{"compound": "amorphous InGaZnO4", "system": "Zn atom (bonded to 4 O; 2.90 Å from the defect) at interstitial H (charge +1; as a hydroxyl; nearest metals Zn at 2.4 Å, In at 2.7 Å, In at 2.9 Å, Zn at 2.9 Å and In at 2.9 Å)", "method": "HSE06 on r2SCAN geometries", "remark": "such values missed their lab check; a learned potential made the glass; includes a lasting rearrangement of the glass", "quadrupole coupling C_Q of ⁶⁷Zn [MHz]": 13.0}
{"compound": "amorphous indium zinc oxide with an atomic In:Zn ratio of 1:3", "system": "Zn atom (bonded to 4 O; 3.60 Å from the defect) at an O vacancy (charge +2; the missing O was bonded to 1 In and 3 Zn; nearest metals Zn at 1.7 Å, In at 2.0 Å, Zn at 2.6 Å, Zn at 3.1 Å and Zn at 3.2 Å)", "method": "LAK on r2SCAN geometries", "remark": "such values missed their lab check; a learned potential made the glass", "quadrupole coupling C_Q of ⁶⁷Zn [MHz]": 30.1}
{"compound": "amorphous In-Ga-Zn-O (In:Ga:Zn = 3:1:2)", "system": "Zn atom (bonded to 4 O at 1.93 to 2.11 Å), pristine, quenched model 7", "method": "r2SCAN with semicore states", "remark": "such values missed their lab check; a learned potential made the glass", "quadrupole coupling C_Q of ⁶⁷Zn [MHz]": -20.1}
{"compound": "amorphous In-Ga-Zn-O (In:Ga:Zn = 5:1:3)", "system": "Zn atom (bonded to 4 O at 1.97 to 2.01 Å), pristine, quenched model 2", "method": "DFT-r2SCAN", "remark": "such values missed their lab check; a learned potential made the glass", "quadrupole coupling C_Q of ⁶⁷Zn [MHz]": 20.0, "field-gradient asymmetry η": 0.12}
{"compound": "amorphous In-Ga-Zn-O (In:Ga:Zn = 1:3:2)", "system": "Zn atom (bonded to 5 O at 1.94 to 2.41 Å), pristine, quenched model 5", "method": "DFT-r2SCAN", "remark": "such values missed their lab check; a learned potential made the glass", "quadrupole coupling C_Q of ⁶⁷Zn [MHz]": 19.9, "field-gradient asymmetry η": 0.49}
{"compound": "amorphous gallium zinc oxide with an atomic Ga:Zn ratio of 5:1", "system": "Zn atom (bonded to 3 O; to 4 O without the defect; 1.56 Å from the defect) at an O vacancy (charge 0; the missing O was bonded to 2 Ga and 2 Zn; nearest metals Zn at 1.6 Å, Ga at 1.6 Å, Zn at 2.2 Å, Ga at 2.3 Å and Ga at 3.2 Å)", "method": "HSE06 on r2SCAN geometries", "remark": "such values missed their lab check; a learned potential made the glass", "quadrupole coupling C_Q of ⁶⁷Zn [MHz]": -10.8}
{"compound": "amorphous In-Ga-Zn-O (In:Ga:Zn = 1:3:6)", "system": "Zn atom (bonded to 5 O at 1.92 to 2.22 Å), pristine, quenched model 2", "method": "LAK on r2SCAN geometries", "remark": "such values missed their lab check; a learned potential made the glass", "quadrupole coupling C_Q of ⁶⁷Zn [MHz]": -15.1}
{"compound": "amorphous In-Ga-Zn-O (In:Ga:Zn = 2:1:2)", "system": "Zn atom (bonded to 4 O at 1.90 to 2.01 Å), pristine, quenched model 1", "method": "HSE06 on r2SCAN geometries", "remark": "such values missed their lab check; a learned potential made the glass", "quadrupole coupling C_Q of ⁶⁷Zn [MHz]": -22.9}